Simulation summary

At the PBEsol level, a neutral vacant K site (Va_K) in KMgAuSe2 (P2/c) (30-atom cell, from the pure elements) (remark: doubtful: it relaxed to a cell whose proportions differ from the given one's by over 8%) shows a formation enthalpy of 3.0 eV. According to PET-MAD-S 1.6 (machine-learned potential), a neutral Pt-on-Au antisite in Ca2PtAuN (P4/mmm) (30-atom cell, from the pure elements) has a formation enthalpy of -0.1 eV.